- SnSiO₃ [P2/c, No. 13], Bi incorporated on the Sn sublattice: the study of a defect in HSE06 (with r2SCAN's lattice and size correction) defect's donor level by HSE06, below the conduction-band bottom 1.52 eV, defect's acceptor level by HSE06, above the valence-band top 2.36 eV, defect's deepest level by HSE06, from the nearer band edge 1.52 eV
- SrPd₂Ag₃(112̄1) slab [P6/mmm, No. 191]: r2SCAN surface energy 1.0 J/m²
- PbHfO3 [Amm2]: r2SCAN+rVV10 energy of formation -2.8 eV per atom
- dysprosium(III) sulfide [Pnma, No. 62]: HSE06+D3 density 6.86 g/cm³, energy above competing phases -65 meV/atom [observed: density 6.55 g/cm³ (orthorhombic)]